Computed values

| Compound | Case | Theory | Remark | Result |
|---|---|---|---|---|
| H/Si(110) | reaction GaCl3(g) + H* → GaCl2* + HCl(g) (exchange with a surface group; the two bonds swap partners) at a surface Si atom, surface cell area 1.25 nm² | ωB97M-V//r2SCAN+rVV10 | not checked against measurements | adsorption energy prior to reaction, negative for binding -0.58 eV |
| amorphous SiO$_2$ surface bearing 4.1 OH per square nanometer | etch step (*O)2SiCl2 + HCl(g) → (*O)SiCl3 + *OH (HCl breaking the Si-O back bond; once the site has reacted with 1 HCl), 1.45 nm² slab cell, reaction at the Si with starting bonds of 1.60 and 1.61 Å to O and 2.03 and 2.04 Å to Cl, of which the 1.61 Å one is cleaved | rev-vdW-DF2//r2SCAN+rVV10 | not checked against measurements; one patch of a glass that a learned potential made; one site of one small amorphous model; the surface is metastable, as it has a lower form | pre-reaction adsorption energy (negative = favorable) -0.40 eV; ΔE$_{rxn}$ from isolated reactants to product -0.18 eV |